a-GaZnO (Ga:Zn = 1:2), Zn atom (bonded to 4 O; 3.27 Å from the defect) at interstitial H (charge +1; as a hydroxyl; nearest metals Zn at 2.5 Å, Zn at 2.5 Å, Zn at 2.7 Å, Zn at 2.9 Å and Zn at 3.2 Å) / r²SCAN (remark: such values missed their lab check; a learned potential made the glass; includes a lasting rearrangement of the glass) / ⁶⁷Zn quadrupolar coupling constant C_Q -32.4 MHz / asymmetry parameter of the nuclear quadrupole interaction 0.62